With PBE, we obtain for the MoCrAl (110) surface (space group No. 107) (6.5 Å film) (remark: doubtful: it includes the strain energy of another functional's geometry) a surface energy σ of 2.18 J/m².